rVV10 gives InB2N2P [P3m1, #156] (remark: without LO-TO splitting) a highest optical phonon frequency at Γ of 921 cm^-1. r²SCAN gives TaMoCo6 [P-6m2, #187] a resistivity ρ at 300 K of 16.9 uOhm cm. GGA-PBEsol gives NbMo3CN [Imm2, #44] a formation energy of -0.43 eV per atom. r²SCAN predicts that Ni3In [Pm-3m, #221] (+1% strain applied along the [110] axis) (remark: without LO-TO splitting) has a highest optical phonon frequency at Γ of 256 cm^-1.